DFT results

At the HSE06+D3(BJ) level, PtPdSe2S2 in C2/m shows a calculated band gap of 0.61 eV.
At the PBEsol level, CrIr5 in P-62m shows a DOS near EF (about ±0.2 eV) of 0.796 states/eV per atom, a polycrystalline shear modulus in the Voigt-Reuss-Hill approximation of 177.3 GPa, a Young's modulus (Voigt–Reuss–Hill average) of 459.1 GPa, a stiffness matrix element C11 of 651.6 GPa, a stiffness matrix element C12 of 230.2 GPa and a stiffness matrix element C13 of 224.4 GPa.
According to r²SCAN+SOC, Y5As3 in P-31m has a DOS near EF (about ±0.4 eV) of 0.669 states/eV per atom.
According to r2SCAN, RhCu3Al6 in P3m1 has a lattice parameter along the a axis of 4.137 Å and a c of 9.979 Å.
According to r2SCAN, NiSbO4 in I4_1md has a V/N of 10.5 Å^3/atom.
According to r2SCAN, a neutral Se-site vacancy (site 1 of 3) in Cd3ZnSSe3 in Pm (32-atom cell, from the pure elements) has a formation enthalpy of 2.49 eV.
According to r²SCAN+rVV10, the (100) surface plane of Be2Zn3SSe4 in I-4m2 (3.8 Å film) has a conduction band minimum below the vacuum level of 2.65 eV.
At the PBEsol level, the (311) surface plane of α-chromium (5.5 Å film) shows an E_vac − EF of 4.20 eV. In the lab, Cr (Im-3m) shows a work function of 4.5 eV (in vacuum).
At the rVV10 level, Ti2MnSe3S3 in Cm shows a DOS near EF (about ±0.4 eV) of 0.363 states/eV per atom, a spin polarization near the Fermi level of -14.12 %, a largest local spin magnetic moment μ_spin of 2.758 μ_B and an enthalpy of mixing ΔH_mix from the C2/m end members Ti2MnSe6 and Ti2MnS6 of -11.26 meV atom⁻¹.
At the r2SCAN level, Mg3CdZn2S6 in R3m shows a calculated maximum bandgap in the neighbourhood of the Fermi energy of 2.433 eV and a calculated energy gap between occupied and unoccupied states of 2.433 eV.
At the r2SCAN level, Bi substituting for Sc (site 2 of 2) in Sc3Hf2ZrN6 in C2/m (1 in 12) shows an energy of substitution of 8.36 eV.
At the PET-OMat-S+D3(BJ) (machine-learned potential) level, MoWS2Se2 in P2/m shows a V/N of 18.7 Å^3/atom.
According to TM, KAgC2 in P4/mmm has a V/N of 23.2 Å^3/atom.
According to r2SCAN, a neutral Sr-site vacancy (next to 4 Au and 8 P) in SrAuP in Pmmm (24-atom cell) has a DOS near EF (about ±0.4 eV) of 0.292 states/eV per atom.
According to PBEsol, a neutral Rh-site vacancy (4-fold site) in Y2Rh3GaGe4 in P-4m2 (30-atom cell, from the pure elements) has a formation enthalpy of 1.47 eV.
At the r2SCAN level, a neutral Bi vacancy in In2PBi in I-42d (32-atom cell, from the pure elements) (remark: doubtful) shows a formation enthalpy of 2.31 eV.